{"formula": "K2Ag2US4", "sg": "C2/m", "xc": "r2SCAN meta-GGA", "electron effective mass along b [m0]": 2.3, "m_e* at 8° from c [m0]": 3.1, "conduction-band effective mass 8° off the bc-plane normal [m0]": 12}
{"formula": "h-MnInO3", "sg": "P6_3cm, No. 185", "xc": "r2SCAN+U", "electron mass m* in the basal (ab) plane [m0]": 0.61, "m_e* along c [m0]": 3.1}
{"formula": "Dion–Jacobson layered perovskite CsLaTa2O7", "xc": "r2SCAN meta-GGA", "electron mass m* in the basal (ab) plane [m0]": 0.38}
{"formula": "Li3Cu2FeO6", "sg": "C2/m, No. 12", "xc": "r2SCAN+U", "electron effective mass along b [m0]": 1.6, "effective mass of electrons at an angle of 24° to [101] [m0]": 3.3, "effective mass of electrons at an angle of 18° to [10−1] [m0]": 36}
{"formula": "C28H24N2O4S2", "sg": "P-1, No. 2", "xc": "r2SCAN+rVV10", "electron effective mass along b [m0]": 1.7, "effective mass of electrons at an angle of 8° to [10−1] [m0]": 15}
{"formula": "Cs2KPaSe4", "sg": "P2/m, No. 10", "xc": "r2SCAN+rVV10", "electron effective mass along b [m0]": 2.8, "electron effective mass along [101] [m0]": 22}
{"formula": "Ba3WN4", "sg": "Pmn2_1, No. 31", "xc": "r2SCAN meta-GGA", "m_e* along c [m0]": 0.72, "electron effective mass along a [m0]": 0.97, "electron effective mass along b [m0]": 1.4}
{"formula": "Mg14CrVO16", "sg": "P4/mmm, No. 123", "xc": "r2SCAN+U", "m_e* along c [m0]": 0.87}
{"formula": "andalusite-type Al2GeO5", "xc": "r2SCAN meta-GGA", "electron effective mass along a [m0]": 0.42, "m_e* along c [m0]": 0.43, "electron effective mass along b [m0]": 0.44}
{"formula": "K2TlRhCl6", "sg": "R-3, No. 148", "xc": "r2SCAN+rVV10", "electron mass m* in the basal (ab) plane [m0]": 0.64, "m_e* along c [m0]": 1.2}
{"formula": "BPS4", "sg": "P222, No. 16", "xc": "r2SCAN+rVV10", "electron effective mass along b [m0]": 1.6, "electron effective mass along a [m0]": 4.1, "m_e* along c [m0]": 7.0}
{"formula": "BaAgSb", "sg": "R3m", "xc": "r2SCAN+rVV10", "electron mass m* in the basal (ab) plane [m0]": 0.64, "m_e* along c [m0]": 1.4}
{"formula": "Cs3NdPm2S6", "sg": "C2/m, No. 12", "xc": "r2SCAN+rVV10", "electron effective mass along a [m0]": 0.46, "electron effective mass along b [m0]": 0.46, "out-of-plane (⊥ ab) electron effective mass m* [m0]": 0.60}
{"formula": "Cm2MoN4", "sg": "Fddd, No. 70", "xc": "r2SCAN meta-GGA", "electron effective mass along a [m0]": 0.28, "electron effective mass along b [m0]": 0.50, "m_e* along c [m0]": 0.61}
{"formula": "Rb2LaReN4", "sg": "I-4, No. 82", "xc": "r2SCAN meta-GGA", "electron mass m* in the basal (ab) plane [m0]": 0.60, "m_e* along c [m0]": 1.1}
{"formula": "KNbOBr2Cl2", "sg": "C2, No. 5", "xc": "r2SCAN+rVV10", "m_e* at 5° from c [m0]": 0.90, "electron effective mass along b [m0]": 8.1, "conduction-band effective mass 5° off the bc-plane normal [m0]": 25}
{"formula": "LiTlPb2Cl6", "sg": "R3, No. 146", "xc": "r2SCAN+rVV10", "electron mass m* in the basal (ab) plane [m0]": 1.4, "m_e* along c [m0]": 1.6}
{"formula": "low kalsilite (KAlSiO4)", "xc": "r2SCAN meta-GGA", "electron mass m* in the basal (ab) plane [m0]": 0.50, "m_e* along c [m0]": 0.51}
{"formula": "Cr2V4O13", "sg": "P2_1/c, No. 14", "xc": "r2SCAN+U", "conduction-band effective mass at 6° from the normal to the (001) plane [m0]": 9.5, "electron effective mass along b [m0]": 27, "electron effective mass at 6° from the a axis [m0]": 28}
{"formula": "Sr5Ta4O15", "sg": "P-3m1", "xc": "r2SCAN meta-GGA", "electron mass m* in the basal (ab) plane [m0]": 0.85, "m_e* along c [m0]": 8.6}
{"formula": "(N2H6)2(N2H5)2(P6O18)", "sg": "P-1", "xc": "r2SCAN+rVV10", "effective mass of electrons at an angle of 20° to [101] [m0]": 0.59, "effective mass of electrons at an angle of 7° to [1−10] [m0]": 0.63, "effective mass of electrons at an angle of 4° to [11−1] [m0]": 1.2}
{"formula": "scheelite-type PbWO4", "sg": "I41/a", "xc": "r2SCAN meta-GGA", "electron mass m* in the basal (ab) plane [m0]": 0.78, "m_e* along c [m0]": 17}
{"formula": "Sr4CeTh3P8", "sg": "R-3m, No. 166", "xc": "r2SCAN+rVV10", "electron mass m* in the basal (ab) plane [m0]": 20, "m_e* along c [m0]": 20}
{"formula": "C6H11NO3S", "sg": "C2", "xc": "r2SCAN+rVV10", "electron effective mass at 2° from the a axis [m0]": 1.7, "electron effective mass along b [m0]": 2.1, "conduction-band effective mass at 2° from the normal to the (001) plane [m0]": 32}
{"formula": "K5AmO5", "sg": "C2/m", "xc": "r2SCAN meta-GGA", "electron effective mass along b [m0]": 1.5}
{"formula": "NaZnSiO3(OH)", "sg": "P212121", "xc": "r2SCAN meta-GGA", "m_e* along c [m0]": 0.44, "electron effective mass along b [m0]": 0.46, "electron effective mass along a [m0]": 0.48}
{"formula": "double perovskite La2CoRuO6", "xc": "r2SCAN+U", "conduction-band effective mass at 9° from the normal to the (001) plane [m0]": 3.4, "electron effective mass along b [m0]": 6.0, "electron effective mass at 9° from the a axis [m0]": 9.6}
{"formula": "Mg(OH)Cl", "sg": "P6_3mc, No. 186", "xc": "r2SCAN+rVV10", "electron mass m* in the basal (ab) plane [m0]": 0.45, "m_e* along c [m0]": 0.36}
{"formula": "Tl3Pr2NdTe6", "sg": "C2/m, No. 12", "xc": "r2SCAN+rVV10", "electron effective mass along a [m0]": 0.40, "electron effective mass along b [m0]": 0.40, "out-of-plane (⊥ ab) electron effective mass m* [m0]": 3.0}
{"formula": "BiTeO4F", "sg": "C2/m, No. 12", "xc": "r2SCAN meta-GGA", "electron effective mass along b [m0]": 0.54, "m_e* at 6° from c [m0]": 0.74, "conduction-band effective mass 6° off the bc-plane normal [m0]": 2.8}
{"formula": "Cu2MgSiSe2S2", "sg": "Fmm2, No. 42", "xc": "r2SCAN meta-GGA", "electron effective mass along a [m0]": 0.24, "electron effective mass along b [m0]": 0.25, "m_e* along c [m0]": 0.26}
{"formula": "orthorhombic AgF2", "xc": "r2SCAN meta-GGA", "electron effective mass along b [m0]": 0.92, "electron effective mass along a [m0]": 9.2, "m_e* along c [m0]": 10}